compound  symmetry  system  functional  remark  result
WTiN<sub>2</sub>  P-3m1  (10-10)-oriented surface, 4.9 Å thick  DFT-PBE  -  average nearest-neighbor distance 2.051 Å; geometric slab thickness excluding atomic radii 3.682 Å; minimum interatomic distance 1.978 Å
La<sub>3</sub>YAl<sub>8</sub>  P-4m2  -  DFT-PBE  -  D<sub>calc</sub> 4.543 g/cm^3; average nearest-neighbor distance 2.995 Å; lattice constant a 5.715 Å; cell parameter along the c axis 8.075 Å; avg. distance from Y to its 16 NNs 3.372 Å; avg. distance from La to its 16 NNs 3.392 Å
Na<sub>3</sub>Ag<sub>2</sub>Cl<sub>5</sub>  Immm  neutral missing Ag atom (v<sub>Ag</sub>), 30-atom simulation cell, with respect to the elemental phases  DFT-PBEsol  -  energy of formation 0.47 eV
2H-TaS<sub>2</sub>  P6<sub>3</sub>/mmc  nanosheet, 3 ML  LDA (VWN)  -  density of states N(E) averaged over approximately E<sub>F</sub> ± 0.2 eV 0.744 states/eV per atom
CoCuAl<sub>2</sub>  -  (110)-cut slab, ca. 10 Å thick  DFT (r2SCAN)  doubtful  work function Φ 4.72 eV
Al<sub>5</sub>PSbAs<sub>3</sub>  P1  neutral missing Al atom (v<sub>Al</sub>) (next to 2 As and 2 P), 30-site supercell  DFT-PBEsol  -  mean outward NN displacement Δr around the defect -0.182 Å; maximum change in position of a host atom 0.368 Å
SnSiGe<sub>2</sub>  P-4m2  -  PW91  -  density of states N(E) averaged over approximately E<sub>F</sub> ± 0.4 eV 0.059 states/eV per atom
NaAlAsI  Fmmm  -  PET-OMAD-S (machine-learned potential)  -  V/N 26.2 Å3/atom